| Crystal | Space group | Case | Theory | Result | measured |
|---|---|---|---|---|---|
| W3MoSe8 | Pmm2 | +3% uniaxial strain along [010], other dimensions held | HSE06@PBE | calculated band gap 1.4 eV | - |
| Li2 Nb1 O6 Ta1 | R3 | - | SevenNet-l3i5 (machine-learned potential) | volume 12 Å³ per atom | - |
| tetragonal BaTiO₃ | - | (100) biaxial strain, ε = -0.75% | HSEsol | calculated smallest direct gap 3.513 eV | unstrained BaTiO3 (tetragonal, P4mm): smallest direct gap = 3.13 eV (single crystal, 298 K, from k^2 extrapolation, optical absorption edge) |
| Bi1 Fe2 O6 Sc1 | R3 | - | DFT (PBE) | largest spin moment on one atom 3.553 μB | - |